First-principles data

| Compound | Symmetry | Case | Theory | Remark | Result |
|---|---|---|---|---|---|
| orthorhombic nickel monogermanide(1 0 0) | - | 5.3 Å slab | revPBE | - | density of states within about 0.2 eV of the Fermi level 0.644 states/eV per atom |
| tetragonal CoRh(1 1 0) | P4/mmm | 3.8 Å slab | DFT-PBE | doubtful | density of states within about 0.2 eV of the Fermi level 1.728 states/eV per atom; spin polarisation near the Fermi level -23.85 %; largest spin moment on one atom 1.845 μB |
| PtCu3 | Pmmm | (110) surface, 8.7 Å film | DFT-PBEsol | doubtful | density of states within about 0.2 eV of the Fermi level 0.440 states/eV per atom |
| TiTaRu2 | P4/mmm | (110) surface, 8.7 Å film | DFT-PBEsol | - | density of states within about 0.2 eV of the Fermi level 0.697 states/eV per atom |
| rhombohedral CdGeSe3 | R3m | ultrathin sheet, N = 3 layers | optB86b-vdW | - | density of states within about 0.2 eV of the Fermi level 0.620 states/eV per atom |
| PtPb | - | (10-10) thin film, roughly 11 Å in thickness, outermost Pb sites occupied by Bi | rVV10 | doubtful: the k-mesh, or the interpolation on it, may be too coarse | density of states within about 0.2 eV of the Fermi level 0.535 states/eV per atom |
| monoclinic MoRuGe2(1 0 0) | P2_1 | 9.8 Å slab | DFT (r2SCAN) | - | density of states within about 0.2 eV of the Fermi level 0.712 states/eV per atom |
| tetragonal RuRhAl2 | P4/mmm | - | DFT-PBE | - | density of states within about 0.2 eV of the Fermi level 0.457 states/eV per atom; shear modulus (Hill average) 111.0 GPa; Young's modulus (Hill average) 280.8 GPa; elastic constant C11 333.1 GPa; elastic constant C12 133.8 GPa; elastic constant C13 128.3 GPa |
| ZrTiSe2Te2 | Pm | sheet, 2 layers | PBE+D3(BJ) | doubtful | density of states within about 0.2 eV of the Fermi level 0.291 states/eV per atom |
| trigonal Ta2NbC3 | P-3m1 | - | DFT-PBE | - | density of states within about 0.2 eV of the Fermi level 0.312 states/eV per atom; shear modulus (Hill average) 210.0 GPa; Young's modulus (Hill average) 515.7 GPa; elastic constant C11 583.1 GPa; elastic constant C12 164.0 GPa; elastic constant C13 201.6 GPa |
| tetragonal HfCoNiSi2(1 0 0) | I-4m2 | 5.5 Å slab | DFT-PBE | - | density of states within about 0.2 eV of the Fermi level 0.992 states/eV per atom |
| orthorhombic WNb(0 1 0) | Cmmm | 9.1 Å slab | DFT-PBE | - | density of states within about 0.2 eV of the Fermi level 0.855 states/eV per atom |